compound  case  method  remark  upper temperature limit of the ALD window (scanned from 50 to 400 °C) [°C]
(MeCp)Ir(CHD)–purge–N2H4–purge sequence for thermal ALD of Ir on Ir(100)  doses: 10 Pa for 2 s then 100 Pa for 10 s, with 5 s purges, chd: 1,3-cyclohexadiene  a mean-field microkinetic model on RPBE//rev-vdW-DF2 (worse than guessing on published processes)  this model missed its lab check; the precursor already loosens a ligand as it lands; the model has no sink for the precursor's carbon, so any that stays limits growth; no sign that the precursor is stable  400
Ru growth on Ru(10-11) by thermal ALD with alternating pulses of Ru(acac)2(CO)2 and N2H4  doses: 10 Pa for 2 s then 100 Pa for 10 s, with 5 s purges, acac: acetylacetonate  a mean-field microkinetic model on rev-vdW-DF2 (worse than guessing on published processes)  this model missed its lab check; the precursor already loosens a ligand as it lands; the model has no sink for the precursor's carbon, so any that stays limits growth; no sign that the precursor is stable; rests on which adsorbates are assumed to crowd each other; the precursor may go on decomposing, so the real window may end far lower; the film may be impure  400
W thermal ALD process W(CO)6/O2/H2 on W(110)  doses: 10 Pa for 2 s then 100 Pa for 10 s then 100 Pa for 10 s, with 5 s purges  a mean-field microkinetic model on optB88-vdW//rev-vdW-DF2 (worse than guessing on published processes)  this model missed its lab check; the model has no sink for the precursor's carbon, so any that stays limits growth; no sign that the precursor is stable; saturation is unsure, as dense layers rebuild the surface  325
thermal ALD of Rh on Rh(100) from Rh(CH2CHCH2)3, then O3  doses: 10 Pa for 2 s then 100 Pa for 10 s, with 5 s purges  a mean-field microkinetic model on rev-vdW-DF2 (worse than guessing on published processes)  this model missed its lab check; the precursor already loosens a ligand as it lands; the model has no sink for the precursor's carbon, so any that stays limits growth; no sign that the precursor is stable; saturation is unsure, as dense layers rebuild the surface; the precursor may go on decomposing, so the real window may end far lower; the film may be impure  400
nickel thermal ALD on the Ni(111) surface by alternating Ni(CH2CHCH2)2 and O2 pulses  doses: 10 Pa for 2 s then 100 Pa for 10 s, with 5 s purges  a mean-field microkinetic model on rev-vdW-DF2 (worse than guessing on published processes)  this model missed its lab check; the growth of metal is probably false, as such processes give oxides; may miss an oxide, with no Hubbard U; the model has no sink for the precursor's carbon, so any that stays limits growth; no sign that the precursor is stable; saturation is unsure, as dense layers rebuild the surface; rests on which adsorbates are assumed to crowd each other; the precursor may go on decomposing, so the real window may end far lower; the film may be impure; by-products leave only because the model's crowding weakens their binding  250
thermal ALD of Pt on Pt(111) using Pt(CH3)2(COD) followed by N2O  doses: 10 Pa for 2 s then 100 Pa for 10 s, with 5 s purges, cod: 1,5-cyclooctadiene  a mean-field microkinetic model on rev-vdW-DF2 (worse than guessing on published processes)  this model missed its lab check; the precursor already loosens a ligand as it lands; the model has no sink for the precursor's carbon, so any that stays limits growth; no sign that the precursor is stable; rests on which adsorbates are assumed to crowd each other; the precursor may go on decomposing, so the real window may end far lower; the film may be impure  400